## elemental silicon, fluorine in an interstitial position next to a substitutional tin atom, μ_tot(q = 0) = 1 μB, μ_tot(q = -1) = 0 μB, q = 0 in a metastable atomic configuration
HSE06 results
remark: one charge is never the lowest (negative U); such values missed their lab check
lattice relaxation energy in charge state 0, starting from the relaxed structure of charge state -1: 0.16 eV
Huang–Rhys factor on the q = 0 potential energy surface, starting from the q = -1 structure: 6.6
effective phonon energy ħΩ in charge state 0, along the 0/-1 configuration coordinate: 25 meV
lattice relaxation energy in charge state -1, starting from the relaxed structure of charge state 0: 0.19 eV
Huang–Rhys factor on the q = -1 potential energy surface, starting from the q = 0 structure: 7.3
effective phonon energy ħΩ in charge state -1, along the 0/-1 configuration coordinate: 26 meV

## amorphous phase of GeSe2, reaction Ge-Se + HF → Ge-F + H-Se of one molecule with one Ge-Se bond, attack on the Ge of an GeSe2 unit at one 2.44 Å bond chosen for a low saddle point, leaving Se shared by 2 Ge with a bridging angle of 94°
PBE0-D3(BJ) on r2SCAN+rVV10 geometries results
remark: a learned potential made the glass
calculated band gap E_g at Γ of the pristine host (no molecule present): 2.39 eV
calculated HOMO–LUMO gap of the reactant-complex cell at Γ: 2.41 eV

## hydroxylated anatase TiO2(001), with 4.7 terminal OH per nm², O atom (in C4H11O3Ti; bonded to C and Ti) of the adsorbed product of the step O-Ti(OEt)3* + H2O → O-Ti(OH)(OEt)2* + EtOH (earlier: Ti(OEt)4 monomer binds at O-H and loses OEt as EtOH), coverage 0.78 per nm²
HSE06 ΔSCF on r2SCAN+rVV10 geometries results
remark: not checked against measurements; the real surface's full reconstruction is left out; the product may have lower forms
core-level O 1s binding-energy shift (relative to O bonded to C and Ti in gaseous Ti(OEt)4): -0.10 eV

## SiF3N(CH3)2* → SiF2N(CH3)2* + F* on the Ni/Si-terminated NiSi(010) surface (lattice parameters b < a < c)
harmonic transition-state theory on r2SCAN+rVV10//rev-vdW-DF2 results
remark: the same calculation in rev-vdW-DF2 missed its lab check on barriers
200 °C forward rate constant, log10(k/s⁻¹): 7.7
300 °C forward rate constant, log10(k/s⁻¹): 8.4
400 °C forward rate constant, log10(k/s⁻¹): 8.9
log10 of the site-normalized backward rate constant in s⁻¹ at unit coverages, 300 °C: -1.9
base-10 logarithm of the reactive sticking coefficient at 300 °C: -2.8

## gas-phase reaction AlMeCl2(py) → AlMeCl2 + pyridine, py: pyridine
a collision-limit estimate on r2SCAN-D4//PBE0-D3(BJ) results
remark: not checked against measurements
log10 of the upper limit to the high-pressure-limit rate constant (s⁻¹) at 200 °C: 2.7
log10 of the upper limit to the high-pressure-limit rate constant (s⁻¹) at 300 °C: 5.5
log10 of the upper limit to the high-pressure-limit rate constant (s⁻¹) at 400 °C: 7.5

## cubic Y2O3 in Ia-3, Mn on Y's site, on the Y site with 6 O neighbours at a mean 2.28 Å, net spin 4 μB at charge 0 and 5 μB at charge -1
HSE06 results
remark: the carrier changes its orbital on the way; such barriers missed their lab check, and real ones can be far lower
E_b,n (classical, CC diagram, q = 0 before capture): 0.19 eV
Marcus activation energy for electron capture by the defect in charge state 0: 0.21 eV

## barium-doped Hf0.5Zr0.5O2 in the polar Pca2_1 phase, Ba on 3.12% of cation sites with compensating V_O on 1.56% of O sites, (111) film with ε_xx = ε_yy = +3% in the film plane, one Zr16Hf15BaO63 SQS supercell, homogeneous reversal via space group Pbcm, O atoms traversing the cation planes
PBEsol results
remark: the same calculation in r2SCAN+rVV10 missed its lab check; real films switch at far lower fields
homogeneous-switching coercive field from the path's steepest slope, forward: 17.1 MV/cm
intrinsic coercive field for backward switching, from the steepest slope of the energy path: 15.0 MV/cm

## Ge monomer on Al(111)
PBEsol results
remark: not checked against measurements
ΔE_ads from the free atom (negative = exothermic): -4.019 eV

## tungsten silicide in #139, rhodium dopant on a tungsten site
PBEsol on r2SCAN geometries results
remark: not checked against measurements; may not be converged with the cell's size
dissolution energy of Rh with elemental bulk Rh and W as reference states: 0.83 eV

## Ge(100)(2×1) with every dimer capped by SH on one atom and H on the other, the SH groups all on the same side of the row, recoil ejection of GeH from the surface, outward momentum normal to the surface imparted to the entire GeH moiety, attached via 3 Ge–Ge bonds with its Ge lying 2.34 Å beneath the topmost atom, 1.28 nm² simulation cell, 0 K
r2SCAN results
mean Ge-Ge anchoring bond length, pre-kick: 2.47 Å
length of the group's internal Ge-H bond before the kick: 1.54 Å
net Bader (AIM) charge on the group in the pre-recoil state: 0.05 e

## Pb substitutional at the Ga site of freestanding single-layer GaS
HSE06 results
remark: such sites, shapes and spins missed their lab check
μ_spin, net, at charge -1: 0.0 μ_B
nearest-neighbor Pb–S distance in charge state -1: 2.74 Å
Bader charge on Pb (q = -1): 0.82 e

## otherwise clean GaP(110), reaction AsH2C(CH3)3(g) + Cl* → AsHC(CH3)3* + HCl(g) (exchange with a surface group; the molecule's H atom bonds to the surface group's Cl atom, and the rest of the molecule stays on the surface) at a surface Ga atom, with H bonded to a neighboring P, cell area 1.25 nm²
HSE06-D3(BJ)//r2SCAN+rVV10 results
remark: not checked against measurements
binding energy of the reactant to the surface (negative if bound): -1.36 eV
reaction energy after byproduct desorption, relative to the separated reactants: 0.59 eV

## α-aluminium oxide, beryllium dopant on an aluminum site, charge -1, C3 symmetry, atom: the defect's Be, with 3 O as neighbours
RPBE at r2SCAN's lattice results
highest local vibrational mode (LVM) frequency with only this atom allowed to move: 675 cm⁻¹

## aqueous cleavage of the Si-O bond of Si(OH)3-OH by water (helped by ethylenediamine), 3 additional explicit water molecules, 1 M etchant, associative mechanism
ωB97M-V/SMD//B3LYP-D4 results
remark: this method missed its lab check
relative Gibbs energy of the pre-reactive complex (25 °C, separated reactants as zero): 1.6 kJ mol⁻¹
Gibbs energy of activation for TS1 measured from the separated reactants (Si-O formation and H transfer, 25 °C): 51.3 kJ mol⁻¹
relative Gibbs energy of the intermediate adduct (25 °C, separated reactants taken as zero): 32.6 kJ mol⁻¹
ΔG(TS2, Si–O cleavage + 2 H transfers) vs. separated reactants at 25 °C: 51.3 kJ mol⁻¹
ΔG of the product complex vs. separated reactants (25 °C): 1.8 kJ mol⁻¹

## amorphous In-Ga oxide (In:Ga = 2:1), In atom (bonded to 6 O; 3.62 Å from the defect) at interstitial H (charge -1; as H on metal; nearest metals In at 1.8 Å, In at 2.0 Å, In at 3.0 Å, In at 3.4 Å and Ga at 3.5 Å)
HSE06 on r2SCAN geometries results
remark: such values missed their lab check, which had only other elements; a learned potential made the glass; usually not the lowest form at this charge; includes a lasting rearrangement of the glass
¹¹⁵In NQCC (C_Q): -183 MHz

## bare GaN(10-10), Si atom (in H7NSi3; bonded to 2 H and N, and to N of the surface; one of 2 alike) of reacted trisilylamine (split into H7NSi3 (on N) and 2 × H (on Ga)), coverage 1.01 per nm²
PBEsol ΔSCF on r2SCAN+rVV10 geometries results
remark: its lab check passed, but had no case like this; other products may be lower
Si 2p3/2 BE (vs. E_vac of the adsorbate-free surface, one-point calibration to experiment): 106.47 eV